formula	space group	method	magnetic moment [μB/atom]
Hf<sub>12</sub>PbGe<sub>4</sub>C<sub>6</sub>Bi	P-6	r2SCAN	0.0
SnGe<sub>12</sub>Si<sub>4</sub>	Fd-3m	HSE06	0.0